First-principles data

WC gives VGeP (P4/nmm) a DOS near EF (about ±0.2 eV) of 0.313 states/eV per atom.
optPBE-vdW predicts that RuPt₂Li (P4/mmm) has a DOS near EF (about ±0.2 eV) of 1.053 states/eV per atom and an avg. Fermi velocity vF of 3.427 10⁵ m/s.
r2SCAN+SOC gives TaW₃ (Immm) (-1% biaxial strain in the (001) plane) a DOS near EF (about ±0.2 eV) of 0.332 states/eV per atom, an avg. Fermi velocity vF of 7.660 10⁵ m/s, an energy difference ΔE with respect to the unstrained lattice of 5.089 meV per atom and a mean biaxial stress (tension positive) of -5.030 GPa.
vdW-DF-cx predicts that Hf4GaSi (I422) has a DOS near EF (about ±0.2 eV) of 0.712 states/eV per atom.